Crystal, Symmetry, Case, Functional, Result
Ga3Pd2CoGd3, No. 174, -, PBE+U, volume 20 Å³/atom
MgSiNSb, P3m1, "+2% uniaxial strain along [0001], other dimensions held", DFT-PBEsol, mean distance to the nearest neighbour 2.045 Å; shortest distance from N to its first shell of neighbours 1.714 Å; longest distance from N to its first shell of neighbours 1.714 Å